According to r2SCAN ΔSCF, an In atom (with a share of the trapped electrons; neighbours O at 2.21, 2.25, 2.31, 2.35 and 2.40 Å; nearest metal In at 2.84 Å; 5.91 Å from the defect) at interstitial H (charge -1; as a hydroxyl; nearest metals In at 2.5 Å, In at 2.6 Å, In at 2.7 Å, Ga at 2.8 Å and Ga at 3.1 Å) in amorphous In-Ga oxide (In:Ga = 2:1) (remark: not checked against measurements; a learned potential made the glass; metals trap two of the electrons, and in HSE06 such forms are almost never as stable as charge +1; includes a lasting rearrangement of the glass; without the cell's charged background, about 0.2 eV higher per unit of positive charge) has an E_B(In 3d) − ⟨E_B(In 3d, defect-free film)⟩ of -0.29 eV.
At the PBEsol ΔSCF on r2SCAN geometries level, phosphorus on the indium site neighboring phosphorus on the indium site (P_In–P_In) in InP (charge -2, atom: In with 4 P at 2.51 to 2.60 Å, 4.1 Å from the defect) (remark: such values missed their lab check, which had only other elements; one k-point can split like atoms by about 0.3 eV) shows an In 3d BE shift vs. pristine crystal of -0.58 eV.
At the HSE06 ΔSCF on r2SCAN geometries level, the nearest metal to an H on metal at an O vacancy holding one H (charge -1; with two electrons trapped on metals) in amorphous In-Ga-Zn oxide (In:Ga:Zn = 2:1:2) (remark: not checked against measurements; a learned potential made the glass; without the cell's charged background, about 0.2 eV higher per unit of positive charge; most sites may ionize in a larger cell; some sites aren't minima in HSE06; some sites include a lasting rearrangement of the glass; most sites are probably less stable than at charge +1) shows an In 3d BE shift vs. the defect-free film's In mean (average of 10 In sites) of -0.13 eV, a lowest In 3d chemical shift from the mean indium binding energy in the defect-free film (10 sites where the atom is indium) of -0.41 eV, an In 3d BE shift vs. the defect-free film's In mean (highest of 10 sites occupied by In) of 0.20 eV, a mean core-level binding-energy shift ΔE_B of In 3d (3 sites bonded to 4 O and 1 H, zero at the In average of the defect-free film) of -0.16 eV and a mean core-level binding-energy shift ΔE_B of In 3d (7 sites bonded to 5 O and 1 H, zero at the In average of the defect-free film) of -0.12 eV.
According to r2SCAN ΔSCF, an In atom (neighbours O at 2.12, 2.14, 2.15 and 2.23 Å; H at 1.80 Å; nearest metal In at 3.24 Å; 1.8 Å from the defect) at an O vacancy holding two H (charge 0; as two H on metals; the missing O was bonded to 2 In and 2 Ga; nearest metals Ga at 2.2 Å, Ga at 2.2 Å, In at 2.3 Å, In at 2.8 Å and In at 3.4 Å) in non-crystalline In-Ga oxide of metal composition In:Ga = 1:1 (remark: not checked against measurements; a learned potential made the glass) has an E_B(In 3d) − ⟨E_B(In 3d, defect-free film)⟩ of 0.13 eV.